Crystal & Space group & Case & Theory & Remark & Result & observed \\
\hline
As2Se3 & C2/m & - & AMSET without the carriers' screening of phonons (r2SCAN's bands fitted to HSE06's, with spin-orbit coupling) & - & mobility of holes at 300 K by AMSET 30 cm²/(V s); peak power factor with holes at 300 K by AMSET 16.7 μW/(cm K²); Seebeck coefficient with 10¹⁹ holes per cm³ at 300 K by AMSET 387 μV/K; peak figure of merit with holes at 300 K for an assumed lattice 0.39; mobility of holes at 300 K by AMSET along the second-best axis 37 cm²/(V s); rate at which polar phonons scatter holes in the pure crystal at 300 K 83.8 per ps & As2Se3 (phase not stated): hole mobility 45 cm²/(V s) (300 K) \\
NbO2 & P21/c & - & r2SCAN, from the Fermi surface & - & mean plasma frequency 2.53 eV & - \\
Y$_{2}$Bi$_{4}$O$_{8}$Te & P4/mmm, tetragonal & - & HSE & - & calculated least direct gap 1.50 eV & - \\
MoO$_{3}$ & P2$_{1}$, monoclinic & wavelength: 355, thickness: 2000, diameter: 50, bias: 3, gap: HSE06, bands: semilocal & a photodiode's simulation (drift-diffusion, with HSE06's gap and AMSET on r2SCAN's bands) & - & photodiode bandwidth 1.83 GHz; quantum efficiency at 355 nm 100 %; bandwidth-efficiency product 1.82 GHz; saturation current density 1316.0 A/cm² & - \\
Au5Si3 & Pnc2 & - & GGA-PBEsol & - & formation energy -0.04 eV/atom & - \\
thiogallate-type CdAl$_{2}$S$_{4}$ & - & - & G0W0@r2SCAN, with spin-orbit coupling where it matters, at 300 K & - & density-of-states mass of the holes by G0W0 8.13 mₑ & - \\
MnTi2O5 & C2/c & - & r²SCAN & - & density 4.40 g/cm³; energy above competing phases 33 meV/atom; cohesive energy 6.32 eV/atom & - \\
CsAlO$_{2}$ & I4/mmm, tetragonal & (101) surface plane & r²SCAN & - & surface energy 0.81 J/m2 & - \\
HfZrAu$_{4}$ & P4/mmm, tetragonal & (110) surface plane & r²SCAN & - & work function 4.44 eV & - \\
ScWC$_{2}$ & R$\bar{3}$m, rhombohedral & (10$\bar{1}$4) surface plane & r²SCAN & - & surface energy 1.33 J/m2 & - \\
Mg3InGaSn3Sb8 & P-4 & (110) surface & r²SCAN & may be polar & surface energy 0.62 J/m2 & - \\
Al$_{2}$SbTe & P$\bar{3}$m1, trigonal & - & r2SCAN+rVV10 & - & formation energy -0.29 eV/atom & - \\
CaCuPt2O6 & Cmmm & temperature: 300 & Boltzmann equation in r2SCAN & without scattering by spins & mean lattice thermal conductivity at 300 K by the Boltzmann equation in r2SCAN 38.35 W/(m K); lattice thermal conductivity in its worst direction at 300 K by the Boltzmann equation in r2SCAN 25.63 W/(m K); ratio of the best direction's lattice thermal conductivity to the worst's at 300 K by the Boltzmann equation in r2SCAN 2.24 & - \\
Ca$_{6}$NbO$_{8}$ & Cmmm, orthorhombic & - & r²SCAN & - & bulk modulus 110 GPa & - \\
Hf$_{6}$Co$_{2}$O & C2/m, monoclinic & - & r²SCAN & - & density 12.95 g/cm³; energy above competing phases 44 meV/atom; cohesive energy 6.41 eV/atom; states at Fermi level 0.60 per eV per atom & - \\
DyMg4Cd3 & R-3m & - & r²SCAN & - & volume 22.7 Å³/atom & - \\